Computed values

Calculations on a Zn atom (bonded to 4 O at 1.90 to 2.01 Å) in amorphous InGaZnO4 (quenched sample no. 8, free of defects) with HSE06 on r²SCAN geometries (remark: such values missed their lab check; a learned potential made the glass) yield a ⁶⁷Zn quadrupole coupling C_Q (eQV_zz/h) of -13.3 MHz.
With transition-state theory on HSE06-D3(BJ)//r²SCAN+rVV10, we obtain for the reaction O-H* + Ru(PhEt)(Et-chd) → O-Ru(PhEt)(Et-chd·H)* (Ru(PhEt)(Et-chd) = (1-ethyl-1,4-cyclohexadiene)(ethylbenzene)ruthenium) at a full inhibitor layer of bis(dimethylamino)dimethylsilane (bound by SiMe2(NMe2)2 + H* → SiC4H12N* + C2H7N; 2.1 per nm²), less one molecule per cell, on a-SiO2 with a surface OH coverage of 4.1 per nm² (1.45 nm² supercell, gas pressure 10 Pa) (remark: not checked against measurements; a spectator ligand has slipped on or left its metal; one patch of a glass that a learned potential made; the reference layer relaxed to a lower form; the slab has a lower form; with estimated vibrations) an activation energy of the reaction from the adsorbed state, from the local Arrhenius slope at 250 °C of 2.00 eV, a decadic logarithm of the rate coefficient in s⁻¹ for reaction out of the adsorbed state at 250 °C of -6.3, a log10 of the reverse rate constant in s⁻¹ at 250 °C of 6.6 and a log10 of the forward rate per site in s⁻¹ at 250 °C, ignoring the reverse reaction of -11.4.